Crystal & System & Functional & Remark & Result \\
\hline
fluorinated anatase TiO2(001), with 4.7 terminal F per nm² & etch step HCl(g) → Cl (on 1 Ti) + H (on 1 O) (HCl splitting its H-Cl bond, starting over Ti and O), 1.28 nm² slab cell & RPBE//r2SCAN+rVV10 & not checked against measurements; other bonds change too & reaction energy ΔE for the same dissociation step (most stable product found relative to the isolated reactants, possibly bonded differently than in the equation) 0.08 eV \\
monoclinic HfO$_2$($\bar{1}$11) after chlorination, carrying 2.3 terminal Cl/nm² and 6.9 bridging Cl/nm² & etch step *HfCl2 + HCl(g) → *HfCl2-Cl + H (on 1 O) (HCl splitting its H-Cl bond), at a site where one Hf atom starts bonded to O at 1.98, O at 2.03, O at 2.06, O at 2.17, O at 2.31, Cl at 2.42, Cl at 2.73 Å, 1.31 nm² cell & r2SCAN+rVV10 & not checked against measurements; an adsorbed atom ends beneath the surface; includes the strain of a crowded layer; other bonds change too & reaction energy ΔE for the same dissociation step (most stable product found relative to the isolated reactants, possibly bonded differently than in the equation) 0.74 eV \\
bare m-ZrO$_2$(001) & etch step HBr(g) → Br (on 2 Zr) + H (on 1 O) (HBr splitting its H-Br bond, starting over Zr and O), A$_{cell}$ = 1.07 nm² & RPBE//r2SCAN+rVV10 & not checked against measurements; other bonds change too; the surface is metastable, as it has a lower form & energy of the same dissociation (from the separated reactants to its lowest product found, which may be bonded otherwise than in the equation) -1.66 eV \\